Q: What does rev-vdW-DF2 give for the reaction TiF4* → TiF3* + F* on Si/Ti-terminated C54-TiSi2(131) (axes a < b < c) (remark: the barrier may be too low, as DFT didn't follow the whole path)?
A: The length of the breaking Ti-F bond in the transition state is 3.04 Å, the imaginary frequency of the transition state (magnitude, rigid slab) is 50 cm^-1, the net QTAIM charge on the adsorbate in the transition state is -0.66 e and the zero-point energy correction to the forward activation energy is -0.01 eV.